Simulation summary

Migration of the oxygen interstitial in tungsten carbide (WC) (space group P-6m2, No. 187) (slowest diffusion direction, almost isotropic) was studied in RPBE + harmonic transition-state theory on rescaled r2SCAN geometries and vibrations (remark: not checked against measurements; a lower path may have been missed; most of the impurity would be trapped at vacancies, so a measured diffusivity would be lower), where its base-10 logarithm of the diffusivity D (m²/s) at 100 °C equals -42.6, its base-10 logarithm of the diffusivity D (m²/s) at 400 °C equals -26.1, its base-10 logarithm of the diffusivity D (m²/s) at 800 °C equals -18.4, its activation energy for diffusion from the Arrhenius slope at 400 °C equals 2.75 eV and its log10 of the diffusion pre-exponential factor D<sub>0</sub> (m²/s) at 400 °C equals -5.5.
Within PBEsol + harmonic transition-state theory on rescaled r2SCAN geometries and vibrations, B migration by the interstitial mechanism in V2AlC (space group P63/mmc) (in the slowest direction, along [001]) (remark: not checked against measurements; most of the impurity would be trapped at vacancies, so a measured diffusivity would be lower) is found to have a base-10 logarithm of the diffusivity D (m²/s) at 100 °C of -42.5, a base-10 logarithm of the diffusivity D (m²/s) at 400 °C of -26.1, a base-10 logarithm of the diffusivity D (m²/s) at 800 °C of -18.5, an activation energy for diffusion from the Arrhenius slope at 400 °C of 2.71 eV and a log10 of the diffusion pre-exponential factor D<sub>0</sub> (m²/s) at 400 °C of -5.8.
Within r2SCAN+rVV10 + harmonic transition-state theory on rescaled r2SCAN geometries and vibrations, C migration by the interstitial mechanism in MoN (space group Pnma) (at rest C takes a site of N and pushes that atom out, in the slowest direction, along [100]) (remark: not checked against measurements; a lower path may have been missed; most of the impurity would be trapped at vacancies, so a measured diffusivity would be lower; reaching this path from the most stable site may cost more) is found to have a base-10 logarithm of the diffusivity D (m²/s) at 100 °C of -56.3, a base-10 logarithm of the diffusivity D (m²/s) at 400 °C of -34.0, a base-10 logarithm of the diffusivity D (m²/s) at 800 °C of -23.6, an activation energy for diffusion from the Arrhenius slope at 400 °C of 3.71 eV and a log10 of the diffusion pre-exponential factor D<sub>0</sub> (m²/s) at 400 °C of -6.2.
Within RPBE + harmonic transition-state theory on rescaled r2SCAN geometries and vibrations, migration of the oxygen interstitial in tantalum hemicarbide (Ta<sub>2</sub>C) (space group P-3m1, No. 164) (transport along [001], the axis of lowest mobility) (remark: not checked against measurements; one saddle of the network is mostly a move of host atoms, with an assumed prefactor) is found to have a base-10 logarithm of the diffusivity D (m²/s) at 100 °C of -63.2, a base-10 logarithm of the diffusivity D (m²/s) at 400 °C of -37.3, a base-10 logarithm of the diffusivity D (m²/s) at 800 °C of -25.4, an activation energy for diffusion from the Arrhenius slope at 400 °C of 4.30 eV and a log10 of the diffusion pre-exponential factor D<sub>0</sub> (m²/s) at 400 °C of -5.1.
Migration of the nitrogen interstitial in osmium (Os) (space group P6<sub>3</sub>/mmc, No. 194) (along [001], the fastest diffusion direction) was studied in RPBE + harmonic transition-state theory on rescaled r2SCAN geometries and vibrations (remark: the same calculation in r2SCAN missed its lab check on diffusivities; reaching this path from the most stable site may cost more), where its base-10 logarithm of the diffusivity D (m²/s) at 100 °C equals -21.2, its base-10 logarithm of the diffusivity D (m²/s) at 400 °C equals -14.6, its base-10 logarithm of the diffusivity D (m²/s) at 800 °C equals -11.5, its activation energy for diffusion from the Arrhenius slope at 400 °C equals 1.10 eV and its log10 of the diffusion pre-exponential factor D<sub>0</sub> (m²/s) at 400 °C equals -6.4.
Migration of the boron interstitial in Nb<sub>4</sub>N<sub>3</sub> (space group I4/mmm, No. 139) (B displacing N from its site, fastest direction lying in the (001) plane) was studied in PBEsol + harmonic transition-state theory on rescaled r2SCAN geometries and vibrations (remark: not checked against measurements; a lower path may have been missed), where its base-10 logarithm of the diffusivity D (m²/s) at 100 °C equals -68.9, its base-10 logarithm of the diffusivity D (m²/s) at 400 °C equals -40.5, its base-10 logarithm of the diffusivity D (m²/s) at 800 °C equals -27.3, its activation energy for diffusion from the Arrhenius slope at 400 °C equals 4.72 eV and its log10 of the diffusion pre-exponential factor D<sub>0</sub> (m²/s) at 400 °C equals -5.1.
Within RPBE + harmonic transition-state theory on rescaled r2SCAN geometries and vibrations, migration of the carbon interstitial in iridium oxide (IrO<sub>2</sub>) (space group P4<sub>2</sub>/mnm, No. 136) (kick-out configuration with C in place of O at the energy minimum, transport along the fastest axis [001]) (remark: not checked against measurements; most of the impurity would be trapped at vacancies, so a measured diffusivity would be lower) is found to have a base-10 logarithm of the diffusivity D (m²/s) at 100 °C of -31.5, a base-10 logarithm of the diffusivity D (m²/s) at 400 °C of -20.3, a base-10 logarithm of the diffusivity D (m²/s) at 800 °C of -15.3, an activation energy for diffusion from the Arrhenius slope at 400 °C of 1.84 eV and a log10 of the diffusion pre-exponential factor D<sub>0</sub> (m²/s) at 400 °C of -6.5.
Within RPBE + harmonic transition-state theory on rescaled r2SCAN geometries and vibrations, an extra He atom in amorphous Ti35Si22N43 (mean over cells, no tunneling) (remark: not checked against measurements; the glass itself settled at a site, which makes this unsure; a most stable site has a host atom moved to another place, and a lower one may have been missed; for H in metallic glasses such barriers are mostly above the measured ones; leaves out a cell whose lowest site has an imaginary mode; a learned potential made the glass; may be off by several orders of magnitude) is found to have a decimal logarithm of diffusivity D in m²·s⁻¹ at T = 25 °C of -43.0, a decimal logarithm of diffusivity D in m²·s⁻¹ at T = 100 °C of -35.7 and a decimal logarithm of diffusivity D in m²·s⁻¹ at T = 400 °C of -22.9.